Calculated properties

Formula & Space group & Case & Theory & Remark & EA [eV] \\
\hline
CuBSSe & Cc & (010)-oriented surface, slab thickness = 7.2 Å & DFT (r2SCAN) & - & 3.91 \\
Cu$_2$Ba$_3$O$_5$ & - & (010)-oriented film, thickness: approx. 8 Å, indexing: ordered cell, substitution: Sr for outermost Ba & DFT (PBEsol) & - & 3.36 \\
SrI$_2$ & R$\bar{3}$m & 2D slab, 1-layer-thick film & HSE06+D3 & - & 2.26 \\
KAsF6 & C2/m & (010) surface, 3.8 Å film & DFT (PBEsol) & - & 3.41 \\
CdCl2-type CoCl$_2$ & - & 2D slab, 1-layer-thick film & r2SCAN+SOC & - & 5.39 \\
Ti$_2$ScKO$_6$ & C2/c & (001)-oriented surface, slab thickness = 8.8 Å & WC & - & 2.32 \\
ZrTl$_2$Br$_6$ & C2/m & (110)-oriented surface, slab thickness = 11.9 Å & optB88-vdW & doubtful: the cells may differ in a second way, such as a distortion that only some of them made, so their differences needn't come from the stated change & 4.35 \\
BeCN2 & - & (100) film, about 9 Å thick (on the ordered crystal's own axes), with Ge for the outermost C & DFT (r2SCAN) & - & 4.19 \\
Ca5ZnO6 & C2/m & (010) surface, 5.0 Å film & HISS & - & 1.30 \\
ZnTl$_2$F$_4$ & I4/mmm & (100)-oriented surface, slab thickness = 10.3 Å & HISS & - & 2.59 \\
wurtsalt ZrZnN$_2$ & - & (11$\bar{2}$0)-oriented surface, slab thickness = 4.9 Å & r2SCAN+rVV10 & - & 2.32 \\
GaIn$_4$P$_4$As & Imm2 & (100)-oriented surface, slab thickness = 4.1 Å & HSEsol & - & 3.67 \\